Simulation summary

## sodium lithium selenide Na₇LiSe₄ (P4̄3m)
DFT-PBE results
mean electronic relative permittivity: 3.963
long-wavelength refractive index (mean over directions): 1.991
birefringence (extraordinary less ordinary index): 0.000

## OSTh (P4/nmm)
DFT-r2SCAN results
mean electronic relative permittivity: 6.705
long-wavelength refractive index (mean over directions): 2.589

## BN (F-43m)
DFT-PBE results
mean electronic relative permittivity: 4.614
experimental value: electronic permittivity 4.5 (zincblende)

## GeMg₂O₆Ti (R3)
DFT (LDA) results
mean electronic relative permittivity: 4.267
long-wavelength refractive index (mean over directions): 2.066
birefringence (extraordinary less ordinary index): -0.217